- α-aluminum(III) oxide, defect pair of carbon at the aluminum position and an oxygen vacancy, charge 0, spin 1/2, about C1 symmetry, nucleus: Al with 5 O at 1.85 to 2.00 Å and 1 C at 2.23 Å, 2.23 Å from the atom with the most spin: HSE06 hybrid DFT (remark: this charge is never the stable one; the sign means little, as η is near 1) ²⁷Al quadrupolar coupling constant -4.08 MHz, η_EFG 0.92
- wurtzite AlN in P63mc, O on N's site next to a vacancy of N, charge -1, spin 1/2, about Cs symmetry, nucleus: Al with 3 N at 1.92 to 1.93 Å and 1 Al at 2.61 Å, 2.61 Å from the atom with the most spin: PBEsol on HSE06 geometries ²⁷Al quadrupolar coupling constant -6.21 MHz, atomic spin population (Voronoi partitioning) 0.044 electrons